[PBEsol] wurtzite Zn0.67Mg0.33O with Se on 4.17% of the anion sites, stress-free, one quasi-random Zn32Mg16O46Se2 cell, uniform polarization reversal through the layered hexagonal structure (remark: the same calculation in r2SCAN+rVV10 missed its lab check; real films switch at far lower fields): intrinsic coercive field from the path's steepest slope (forward) = 12.6 MV/cm, intrinsic coercive field from the path's steepest slope (backward) = 11.6 MV/cm
[PBEsol] Sn-doped polar orthorhombic Hf0.5Zr0.5O2 (Pca2₁) with Sn on 6.25% of cation sites, Hf15Zr15Sn2O64 SQS (one configuration), (111) film strained biaxially by 0%, collective polarization reversal, anions crossing the cation planes, Pbcm-mediated (remark: the same calculation in r2SCAN+rVV10 missed its lab check; real films switch at far lower fields): intrinsic coercive field from the path's steepest slope (forward) = 15.6 MV/cm, intrinsic coercive field from the path's steepest slope (backward) = 16.1 MV/cm
[r²SCAN] Pca2₁ HfO2 with 6.25% Er on cation sites, compensated by vacancies on 1.56% of O sites, Hf30Er2O63 SQS (one configuration), (111) film strained biaxially by +2%, collective polarization reversal, anions crossing the cation planes, Pbcm-mediated (remark: the same calculation in r2SCAN+rVV10 missed its lab check; real films switch at far lower fields): intrinsic coercive field from the path's steepest slope (forward) = 20.5 MV/cm, intrinsic coercive field from the path's steepest slope (backward) = 19.5 MV/cm
[r²SCAN] S-for-anion substituted Pca21 HfO2, 1.56% of the anion sites, unstressed, Hf32O63S simulation cell, uniform polarization switching through a tetragonal intermediate structure (remark: the same calculation in r2SCAN+rVV10 missed its lab check; the tetragonal structure is no minimum here, so the path may pass by others; real films switch at far lower fields): intrinsic coercive field from the path's steepest slope (forward) = 16.3 MV/cm, intrinsic coercive field from the path's steepest slope (backward) = 16.4 MV/cm
[r²SCAN+rVV10] polar orthorhombic (Pca21) Hf0.5Zr0.5O2, ε = +1% (biaxial), (101) film, Hf16Zr16O64 SQS supercell, uniform P reversal along the tetragonal-mediated path (remark: this method missed its lab check; real films switch at far lower fields): intrinsic coercive field from the path's steepest slope (forward) = 13.8 MV/cm, intrinsic coercive field from the path's steepest slope (backward) = 13.8 MV/cm
[LDA] Pca2₁ Hf0.5Zr0.5O2 with 3.12% Be on cation sites, compensated by vacancies on 1.56% of O sites, uniform switching with polar-spacer interchange, (111) film, ε_biax = 0%, one quasirandom Zr16Hf15BeO63 cell (remark: the same calculation in r2SCAN+rVV10 missed its lab check; real films switch at far lower fields): intrinsic coercive field from the path's steepest slope (forward) = 10.7 MV/cm, intrinsic coercive field from the path's steepest slope (backward) = 10.4 MV/cm
[r²SCAN] wz-ZnO with Ga and compensating vacancies on 8.33% and 4.17% of the cation lattice sites, respectively, no applied stress, one quasirandom Zn42Ga4O48 supercell, single-domain homogeneous reversal by way of the h-BN-type structure (remark: the same calculation in r2SCAN+rVV10 missed its lab check; real films switch at far lower fields): intrinsic coercive field from the path's steepest slope (forward) = 16.9 MV/cm, intrinsic coercive field from the path's steepest slope (backward) = 15.6 MV/cm
[r²SCAN] Pca2₁ Hf0.5Zr0.5O2 with 6.25% Ca on cation sites, compensated by vacancies on 3.12% of O sites, uniform switching with polar-spacer interchange, (111) film, ε_biax = 0%, one quasirandom Hf15Zr15Ca2O62 cell (remark: the same calculation in r2SCAN+rVV10 missed its lab check; real films switch at far lower fields): intrinsic coercive field from the path's steepest slope (forward) = 8.3 MV/cm, intrinsic coercive field from the path's steepest slope (backward) = 3.9 MV/cm
[r²SCAN+rVV10] non-centrosymmetric orthorhombic Pca21 ZrO2 co-substituted with N on 3.12% of the anion positions and Cl on 3.12% of the anion positions, polarization flipped uniformly in a stress-free Zr32O60N2Cl2 cell, Pbcm route with oxygen moving to the other side of the cation planes (remark: this method missed its lab check; real films switch at far lower fields): intrinsic coercive field from the path's steepest slope (forward) = 12.3 MV/cm, intrinsic coercive field from the path's steepest slope (backward) = 12.1 MV/cm
[LDA] polar orthorhombic (Pca21) ZrO2, (101)-oriented film under +1% epitaxial (biaxial) strain, coherent polarization switching through the tetragonal phase (remark: the same calculation in r2SCAN+rVV10 missed its lab check; real films switch at far lower fields): intrinsic coercive field from the path's steepest slope (forward) = 10.2 MV/cm, intrinsic coercive field from the path's steepest slope (backward) = 10.2 MV/cm
[r²SCAN+rVV10] Pca2₁ ZrO2 with 6.25% Ga on cation sites, compensated by vacancies on 1.56% of O sites, uniform switching with polar-spacer interchange, (111) film, ε_biax = 0%, one quasirandom Zr30Ga2O63 cell (remark: this method missed its lab check; real films switch at far lower fields): intrinsic coercive field from the path's steepest slope (forward) = 5.2 MV/cm, intrinsic coercive field from the path's steepest slope (backward) = 3.1 MV/cm
[r²SCAN] polar orthorhombic ZrO2 (space group Pca2_1) with 6.25% of the cations replaced by Nb and 3.12% of the anions replaced by N, fully relaxed, one Zr30Nb2O62N2 SQS, uniform shift-across (SA) switching path through Pbcm, O passing through the cation planes (remark: the same calculation in r2SCAN+rVV10 missed its lab check; real films switch at far lower fields): intrinsic coercive field from the path's steepest slope (forward) = 14.3 MV/cm, intrinsic coercive field from the path's steepest slope (backward) = 13.7 MV/cm
[PBEsol] polar orthorhombic (Pca21) HfO2 with Ba on 3.12% of the cation sites and Ta on 6.25% of the cation sites, fully relaxed, one Hf29Ta2BaO64 SQS, uniform shift-across (SA) switching path through Pbcm, O passing through the cation planes (remark: the same calculation in r2SCAN+rVV10 missed its lab check; real films switch at far lower fields): intrinsic coercive field from the path's steepest slope (forward) = 18.0 MV/cm, intrinsic coercive field from the path's steepest slope (backward) = 18.6 MV/cm
[r²SCAN] polar orthorhombic (Pca21) ZrO2 with Zn on 3.12% of the cation sites and compensating vacancies on 1.56% of the O sites, (111) film at 0% biaxial strain, one quasi-random Zr31ZnO63 cell, uniform polarization reversal with the polar and spacer layers swapping roles (remark: the same calculation in r2SCAN+rVV10 missed its lab check; real films switch at far lower fields): intrinsic coercive field from the path's steepest slope (forward) = 8.4 MV/cm, intrinsic coercive field from the path's steepest slope (backward) = 6.0 MV/cm
[LDA] polar orthorhombic (Pca21) HfO2 with Al on 6.25% of the cation sites and V on 6.25% of the cation sites, no applied stress, Hf28Al2V2O64 quasirandom supercell (one configuration), homogeneous reversal via polar-spacer layer interchange (remark: the same calculation in r2SCAN+rVV10 missed its lab check; real films switch at far lower fields): intrinsic coercive field from the path's steepest slope (forward) = 10.7 MV/cm, intrinsic coercive field from the path's steepest slope (backward) = 12.3 MV/cm
[PBEsol] Pca2₁ HfO2 with 6.25% Y on cation sites, compensated by vacancies on 1.56% of O sites, Hf30Y2O63 SQS (one configuration), (001) film strained biaxially by +1%, collective polarization reversal, anions crossing the cation planes, Pbcm-mediated (remark: the same calculation in r2SCAN+rVV10 missed its lab check; real films switch at far lower fields): intrinsic coercive field from the path's steepest slope (forward) = 18.2 MV/cm, intrinsic coercive field from the path's steepest slope (backward) = 18.0 MV/cm
[LDA] wurtzite Zn0.67Mg0.33O with 4.17% of the anions replaced by S, no applied stress, one quasirandom Zn32Mg16O46S2 supercell, single-domain homogeneous reversal by way of the h-BN-type structure (remark: the same calculation in r2SCAN+rVV10 missed its lab check; real films switch at far lower fields): intrinsic coercive field from the path's steepest slope (forward) = 12.9 MV/cm, intrinsic coercive field from the path's steepest slope (backward) = 11.9 MV/cm
[r²SCAN] wurtzite AlN alloyed with Sr and Ti at 4.17% and 4.17% of the cation sites, respectively, no applied stress, one quasirandom Al44Sr2Ti2N48 supercell, single-domain homogeneous reversal by way of the h-BN-type structure (remark: the same calculation in r2SCAN+rVV10 missed its lab check; real films switch at far lower fields): intrinsic coercive field from the path's steepest slope (forward) = 30.4 MV/cm, intrinsic coercive field from the path's steepest slope (backward) = 31.0 MV/cm
[r²SCAN+rVV10] wurtzite AlN alloyed with Zn and Zr at 16.7% and 16.7% of the cation sites, respectively, (0001) thin film, in-plane biaxial strain +1%, one Al32Zn8Zr8N48 quasirandom supercell, homogeneous ferroelectric switching along the path through the planar h-BN-like configuration (remark: this method missed its lab check; real films switch at far lower fields): intrinsic coercive field from the path's steepest slope (forward) = 23.5 MV/cm, intrinsic coercive field from the path's steepest slope (backward) = 23.1 MV/cm
[PBEsol] polar orthorhombic Hf0.5Zr0.5O2 (space group Pca2_1) with 3.12% of the cations replaced by Y and 1.56% of the anions replaced by H, no applied stress, Zr16Hf15YO63H quasirandom supercell (one configuration), homogeneous reversal via polar-spacer layer interchange (remark: the same calculation in r2SCAN+rVV10 missed its lab check; another path to the same state is lower; real films switch at far lower fields): intrinsic coercive field from the path's steepest slope (forward) = 16.8 MV/cm, intrinsic coercive field from the path's steepest slope (backward) = 15.3 MV/cm
[LDA] polar orthorhombic (Pca21) HfO2 with La on 3.12% of the cation sites and V on 3.12% of the cation sites, fully relaxed, one Hf30LaVO64 SQS, uniform shift-across (SA) switching path through Pbcm, O passing through the cation planes (remark: the same calculation in r2SCAN+rVV10 missed its lab check; real films switch at far lower fields): intrinsic coercive field from the path's steepest slope (forward) = 17.2 MV/cm, intrinsic coercive field from the path's steepest slope (backward) = 15.8 MV/cm
[r²SCAN+rVV10] Pca2₁ HfO2 with 6.25% Mg on cation sites, compensated by vacancies on 3.12% of O sites, uniform switching with polar-spacer interchange, (111) film, ε_biax = -2%, one quasirandom Hf30Mg2O62 cell (remark: this method missed its lab check; real films switch at far lower fields): intrinsic coercive field from the path's steepest slope (forward) = 10.8 MV/cm, intrinsic coercive field from the path's steepest slope (backward) = 4.2 MV/cm
[LDA] wurtzite AlN alloyed with Ca and Ti at 16.7% and 16.7% of the cation sites, respectively, (0001) thin film, in-plane biaxial strain +3%, one Al32Ca8Ti8N48 quasirandom supercell, homogeneous ferroelectric switching along the path through the planar h-BN-like configuration (remark: the same calculation in r2SCAN+rVV10 missed its lab check; real films switch at far lower fields): intrinsic coercive field from the path's steepest slope (forward) = 14.1 MV/cm, intrinsic coercive field from the path's steepest slope (backward) = 12.9 MV/cm
[LDA] polar orthorhombic (Pca21) Hf0.5Zr0.5O2 with Ba on 6.25% of the cation sites and W on 6.25% of the cation sites, zero stress, single Hf14Zr14Ba2W2O64 SQS, homogeneous polarization switching via the tetragonal phase (remark: the same calculation in r2SCAN+rVV10 missed its lab check; the tetragonal structure is distorted; real films switch at far lower fields): intrinsic coercive field from the path's steepest slope (forward) = 10.0 MV/cm, intrinsic coercive field from the path's steepest slope (backward) = 12.0 MV/cm
[r²SCAN+rVV10] polar orthorhombic (Pca21) ZrO2 with Si on 3.12% of the cation sites and Ti on 3.12% of the cation sites, stress-free, one quasi-random Zr30SiTiO64 cell, uniform polarization reversal with the polar and spacer layers swapping roles (remark: this method missed its lab check; the polar phase is strongly distorted; the path passes a structure below both polar states; real films switch at far lower fields): intrinsic coercive field from the path's steepest slope (forward) = 3.5 MV/cm, intrinsic coercive field from the path's steepest slope (backward) = 3.7 MV/cm
[r²SCAN] Pca2₁ HfO2 with 6.25% Sc on cation sites, compensated by vacancies on 1.56% of O sites, ε = 0% (biaxial), (111) film, Hf30Sc2O63 SQS supercell, uniform P reversal along the tetragonal-mediated path (remark: the same calculation in r2SCAN+rVV10 missed its lab check; real films switch at far lower fields): intrinsic coercive field from the path's steepest slope (forward) = 16.1 MV/cm, intrinsic coercive field from the path's steepest slope (backward) = 15.0 MV/cm
[LDA] Ca-doped polar orthorhombic (Pca2_1) ZrO2 with Ca on 3.12% of cation sites, compensating vacancies on 1.56% and uncompensated vacancies on 3.12% of the O sites, fully relaxed, one Zr31CaO61 SQS, uniform shift-across (SA) switching path through Pbcm, O passing through the cation planes (remark: the same calculation in r2SCAN+rVV10 missed its lab check; real films switch at far lower fields): intrinsic coercive field from the path's steepest slope (forward) = 13.3 MV/cm, intrinsic coercive field from the path's steepest slope (backward) = 12.5 MV/cm
[PBEsol] wurtzite GaN alloyed with Sr and Sn at 16.7% and 16.7% of the cation sites, respectively, no applied stress, one quasirandom Ga32Sr8Sn8N48 supercell, single-domain homogeneous reversal by way of the h-BN-type structure (remark: the same calculation in r2SCAN+rVV10 missed its lab check; real films switch at far lower fields): intrinsic coercive field from the path's steepest slope (forward) = 33.9 MV/cm, intrinsic coercive field from the path's steepest slope (backward) = 31.1 MV/cm
[PBEsol] Ti-doped polar orthorhombic Hf0.25Zr0.75O2 (Pca2₁) with Ti on 3.12% of cation sites, fully relaxed, one Zr24Hf7TiO64 SQS, uniform shift-across (SA) switching path through Pbcm, O passing through the cation planes (remark: the same calculation in r2SCAN+rVV10 missed its lab check; real films switch at far lower fields): intrinsic coercive field from the path's steepest slope (forward) = 14.5 MV/cm, intrinsic coercive field from the path's steepest slope (backward) = 14.5 MV/cm
[r²SCAN+rVV10] Pca2₁ Hf0.25Zr0.75O2 with 12.5% Sc on cation sites, compensated by vacancies on 3.12% of O sites, zero stress, single Zr21Hf7Sc4O62 SQS, homogeneous polarization switching via the tetragonal phase (remark: this method missed its lab check; probably an upper bound; real films switch at far lower fields): intrinsic coercive field from the path's steepest slope (forward) = 5.8 MV/cm, intrinsic coercive field from the path's steepest slope (backward) = 4.7 MV/cm
[r²SCAN] Pca2₁ ZrO2 with 6.25% Ho on cation sites, compensated by vacancies on 1.56% of O sites, fully relaxed, one Zr30Ho2O63 SQS, uniform shift-across (SA) switching path through Pbcm, O passing through the cation planes (remark: the same calculation in r2SCAN+rVV10 missed its lab check; real films switch at far lower fields): intrinsic coercive field from the path's steepest slope (forward) = 16.0 MV/cm, intrinsic coercive field from the path's steepest slope (backward) = 15.0 MV/cm
[r²SCAN+rVV10] orthorhombic Pca2_1 Hf0.5Zr0.5O2 doped with Si on 3.12% of the cation sites, with uncompensated vacancies on 3.12% of the O sites, fully relaxed, one Zr16Hf15SiO62 SQS, uniform shift-across (SA) switching path through Pbcm, O passing through the cation planes (remark: this method missed its lab check; real films switch at far lower fields): intrinsic coercive field from the path's steepest slope (forward) = 16.3 MV/cm, intrinsic coercive field from the path's steepest slope (backward) = 12.2 MV/cm